LAK gives monoclinic RuPN (Cm, #8) (remark: doubtful: it includes the strain energy of another functional's geometry) an energy relative to the Pmn21 order of 60.72 meV/atom.

Stillinger-Weber (force field) predicts that orthorhombic ordered CdS0.75Se0.25 (Pmc2_1, #26) has an energy relative to the Pmn21 order of 0.542 meV/atom.